Er2V17B3 [R-3m, no. 166] / PBE / lattice constant a 9.056 Å / lattice constant c 13.50 Å
Sc3AlN4 [P-43m, no. 215], under uniaxial strain of +0.75% in the [110] direction / r2SCAN / lowest optical phonon at the zone centre (negative if imaginary) 227.6 cm⁻¹
Co3Au3PdZn [P4mm, no. 99] / LDA (remark: doubtful: it includes the strain energy of another functional's geometry) / formation energy 0.12 eV per atom
PtPb [P63/mmc], -0.5% biaxial strain in the (10-10) plane / PBE / density of states within about 0.2 eV of the Fermi level 0.514 states/eV per atom / mean Fermi velocity 7.571 10⁵ m/s / energy relative to the unstrained cell 0.480 meV/atom / mean in-plane stress, positive in tension -0.696 GPa
Nb4CN3 [Pmm2, no. 25] / PBE / longest distance from C to its first shell of neighbours 2.225 Å
δ-MoN [P6_3mc, no. 186] / LDA / density of states within about 0.4 eV of the Fermi level 0.399 states/eV per atom
Cd3SSeTe [Cm] / PET-OMAD-S+D3(BJ) (machine-learned potential) / shear modulus (Hill average) 13.38 GPa / Young's modulus (Hill average) 37.05 GPa
1T-HfSe2 [P-3m1], -1.5% uniaxial strain along [11-20], other dimensions held / PBE+D3(BJ) (remark: doubtful: the gap is so narrow that the bands may be crossed or inverted) / calculated band gap 0.09 eV [measured: unstrained HfSe2 (P-3m1): band gap 1.1 eV]